Compound	Symmetry	Functional	Result
YCo2Ge2	I4/mmm	MS2	electronic DOS in a window of about ±0.2 eV centered on the Fermi energy 0.351 states/eV per atom
KTiPI	No. 160	r²SCAN	electronic DOS in a window of about ±0.2 eV centered on the Fermi energy 0.376 states/eV per atom; average band velocity magnitude at E_F 1.311 10⁵ m/s; spin polarization P close to the Fermi level 99.95 %; highest spin moment of any atom 0.769 μB